{"compound": "AgAu4Zn3", "space_group": "I4/mmm", "method": "r2SCAN", "interband part of Im ε(ω) at a photon energy of 0.5 eV": 108, "interband part of Im ε(ω) at a photon energy of 0.75 eV": 72, "interband part of Im ε(ω) at a photon energy of 1 eV": 19, "interband part of Im ε(ω) at a photon energy of 1.25 eV": 9.6, "interband part of Im ε(ω) at a photon energy of 1.5 eV": 7.5, "interband part of Im ε(ω) at a photon energy of 2 eV": 8.3}
{"compound": "Sc4HfSb5", "space_group": "Immm", "method": "r2SCAN+rVV10", "interband part of Im ε(ω) at a photon energy of 3 eV": 15, "interband part of Im ε(ω) at a photon energy of 5 eV": 7.6}
{"compound": "BaPdSn", "space_group": "P2_1/c", "method": "r2SCAN", "interband part of Im ε(ω) at a photon energy of 0.5 eV": 37, "interband part of Im ε(ω) at a photon energy of 0.75 eV": 33, "interband part of Im ε(ω) at a photon energy of 1 eV": 30, "interband part of Im ε(ω) at a photon energy of 1.25 eV": 24, "interband part of Im ε(ω) at a photon energy of 1.5 eV": 23, "interband part of Im ε(ω) at a photon energy of 2 eV": 13}
{"compound": "LaMg3In2", "space_group": "Immm", "method": "r2SCAN", "interband part of Im ε(ω) at a photon energy of 0.5 eV": 39, "interband part of Im ε(ω) at a photon energy of 0.75 eV": 36, "interband part of Im ε(ω) at a photon energy of 1 eV": 37, "interband part of Im ε(ω) at a photon energy of 1.25 eV": 36, "interband part of Im ε(ω) at a photon energy of 1.5 eV": 38, "interband part of Im ε(ω) at a photon energy of 2 eV": 31}
{"compound": "V3Co5", "space_group": "Cmmm", "method": "r2SCAN", "interband part of Im ε(ω) at a photon energy of 0.5 eV": 62, "interband part of Im ε(ω) at a photon energy of 0.75 eV": 39, "interband part of Im ε(ω) at a photon energy of 1 eV": 35, "interband part of Im ε(ω) at a photon energy of 1.25 eV": 32, "interband part of Im ε(ω) at a photon energy of 1.5 eV": 33, "interband part of Im ε(ω) at a photon energy of 2 eV": 29}
{"compound": "YPtZn4", "space_group": "Cmcm", "method": "r2SCAN", "interband part of Im ε(ω) at a photon energy of 3 eV": 8.3, "interband part of Im ε(ω) at a photon energy of 5 eV": 5.5}
{"compound": "NiPt4Au", "space_group": "P4/mmm", "method": "r2SCAN", "interband part of Im ε(ω) at a photon energy of 3 eV": 11, "interband part of Im ε(ω) at a photon energy of 5 eV": 5.0}
{"compound": "SrPt3Rh4O12", "space_group": "Im-3", "method": "r2SCAN", "interband part of Im ε(ω) at a photon energy of 0.5 eV": 45, "interband part of Im ε(ω) at a photon energy of 0.75 eV": 18, "interband part of Im ε(ω) at a photon energy of 1 eV": 10, "interband part of Im ε(ω) at a photon energy of 1.25 eV": 5.4, "interband part of Im ε(ω) at a photon energy of 1.5 eV": 4.0, "interband part of Im ε(ω) at a photon energy of 2 eV": 5.2}
{"compound": "TiNb2Ir3", "space_group": "Cmmm", "method": "r2SCAN", "interband part of Im ε(ω) at a photon energy of 3 eV": 28, "interband part of Im ε(ω) at a photon energy of 5 eV": 15}
{"compound": "VCrMnRu", "space_group": "F-43m", "method": "r2SCAN", "interband part of Im ε(ω) at a photon energy of 0.5 eV": 58, "interband part of Im ε(ω) at a photon energy of 0.75 eV": 64, "interband part of Im ε(ω) at a photon energy of 1 eV": 39, "interband part of Im ε(ω) at a photon energy of 1.25 eV": 32, "interband part of Im ε(ω) at a photon energy of 1.5 eV": 30, "interband part of Im ε(ω) at a photon energy of 2 eV": 32}
{"compound": "Rh7Ir3", "space_group": "C2/m", "method": "r2SCAN", "interband part of Im ε(ω) at a photon energy of 0.5 eV": 131, "interband part of Im ε(ω) at a photon energy of 0.75 eV": 70, "interband part of Im ε(ω) at a photon energy of 1 eV": 55, "interband part of Im ε(ω) at a photon energy of 1.25 eV": 50, "interband part of Im ε(ω) at a photon energy of 1.5 eV": 48, "interband part of Im ε(ω) at a photon energy of 2 eV": 35}
{"compound": "Y6SbAs2Se3", "space_group": "C2/m", "method": "r2SCAN+rVV10", "interband part of Im ε(ω) at a photon energy of 3 eV": 7.2, "interband part of Im ε(ω) at a photon energy of 5 eV": 8.1}